Computed values

Crystal; Symmetry; Functional; Remark; Result
Fe7Ga; #225; LDA; doubtful: it includes the strain energy of another functional's geometry; formation energy 0.12 eV per atom
TiAuIn2; #123; r2SCAN+SOC; -; density of electronic states g(E) within roughly 0.4 eV on either side of the Fermi level 0.525 states/eV per atom
InAl2B2N5; #44; HSE06; -; largest N–ligand distance in the first coordination shell 2.097 Å
Al5Sb3Se3; Pmm2; PET-MAD-S 1.6 (machine-learned potential); -; "softest optical mode frequency at q = 0 (negative if unstable) 42.08 cm⁻¹; average κL at 300 K 9.498 W m-1 K-1; average κL at 300 K (isotopically pure) 9.841 W m-1 K-1"